Q: What does r2SCAN meta-GGA give for vacancy-assisted diffusion of substitutional Zn on Mo sites in Mo (molybdenum)?
A: The migration energy (E_m) for three-dimensional transport is 1.58 eV, the highest transition-state energy among solute hops is 0.50 eV, the E_a for diffusion is 4.43 eV, the energy required to form a vacancy is 3.07 eV and the vacancy–solute binding energy (positive values indicate attraction) is 0.22 eV.

Task: estimate the RPA+ on r2SCAN's orbitals result for S migration by the vacancy mechanism in MgS (rock-salt, charge +2) (remark: not checked against measurements).
Answer: migration barrier for the shortest hop (3.68 Å) 1.85 eV